{"formula": "beta-trisilicon tetranitride", "sg": "P6_3/m", "case": "Tc at the Si position (Tc_Si), charge +2, spin 1/2, about Cs symmetry, nucleus: N with 2 Si at 1.78 to 1.81 Å and 1 Tc at 1.82 Å, 1.82 Å from the atom with the most spin, mean of 2 alike", "xc": "HSE06", "¹⁴N A-tensor eigenvalue of smallest magnitude [MHz]": -0.02, "principal component of A(¹⁴N) with the second-largest magnitude [MHz]": -4.31, "principal ¹⁴N hyperfine coupling constant of largest magnitude [MHz]": -7.59, "core spin-polarisation contribution to the ¹⁴N Fermi contact term [MHz]": 0.57}
{"formula": "alpha-Al2O3", "sg": "R-3c", "case": "N on O's site next to interstitial Cu, charge -1, spin 1/2, about C1 symmetry, nucleus: N with 4 Al at 1.86 to 2.01 Å and 1 Cu at 1.93 Å, part of the defect, 3.79 Å from the atom with the most spin", "xc": "HSE06", "remark": "this charge is never the stable one", "¹⁴N A-tensor eigenvalue of smallest magnitude [MHz]": 3.76, "principal component of A(¹⁴N) with the second-largest magnitude [MHz]": 3.87, "principal ¹⁴N hyperfine coupling constant of largest magnitude [MHz]": 5.67, "core spin-polarisation contribution to the ¹⁴N Fermi contact term [MHz]": -0.21}
{"formula": "wurtzite AlN", "sg": "P63mc", "case": "C on N's site next to Ga on Al's site, charge +1, spin 1, about C1 symmetry, nucleus: N with 4 Al at 1.86 to 1.91 Å, 3.07 Å from the atom with the most spin", "xc": "HSE06", "¹⁴N A-tensor eigenvalue of smallest magnitude [MHz]": 0.51, "principal component of A(¹⁴N) with the second-largest magnitude [MHz]": 0.57, "principal ¹⁴N hyperfine coupling constant of largest magnitude [MHz]": 6.16, "core spin-polarisation contribution to the ¹⁴N Fermi contact term [MHz]": -1.75}
{"formula": "hexagonal boron nitride", "case": "pair made of a B-on-N antisite defect and Mg at the B position (B_N–Mg_B), at the measured lattice, charge 0, spin 1/2, about C1 symmetry, nucleus: N with 3 B at 1.42 to 1.47 Å, 2.72 Å from the atom with the most spin", "xc": "HSE06", "¹⁴N A-tensor eigenvalue of smallest magnitude [MHz]": -0.54, "principal component of A(¹⁴N) with the second-largest magnitude [MHz]": -1.03, "principal ¹⁴N hyperfine coupling constant of largest magnitude [MHz]": 4.42, "core spin-polarisation contribution to the ¹⁴N Fermi contact term [MHz]": -1.73}
{"formula": "wurtzite GaN", "sg": "P63mc", "case": "Cd on Ga's site next to Mg on Ga's site, charge -1, spin 1/2, about Cs symmetry, nucleus: N with 2 Ga at 1.91 Å, 1 Mg at 2.05 Å and 1 Cd at 2.25 Å, with the most spin", "xc": "HSE06", "¹⁴N A-tensor eigenvalue of smallest magnitude [MHz]": -11.1, "principal component of A(¹⁴N) with the second-largest magnitude [MHz]": -11.2, "principal ¹⁴N hyperfine coupling constant of largest magnitude [MHz]": 81.2, "core spin-polarisation contribution to the ¹⁴N Fermi contact term [MHz]": -31.2}
{"formula": "hexagonal lanthanum(III) oxide", "case": "pair made of N at the O position and Si at the La position (N_O–Si_La), charge +1, spin 1/2, on the O site with 6 La at a mean 2.73 Å, about Cs symmetry, nucleus: N with 5 La at 2.41 to 2.75 Å, part of the defect and with the most spin", "xc": "HSE06", "remark": "this charge is never the stable one", "¹⁴N A-tensor eigenvalue of smallest magnitude [MHz]": -19.8, "principal component of A(¹⁴N) with the second-largest magnitude [MHz]": -20.1, "principal ¹⁴N hyperfine coupling constant of largest magnitude [MHz]": 91.1, "core spin-polarisation contribution to the ¹⁴N Fermi contact term [MHz]": -38.8}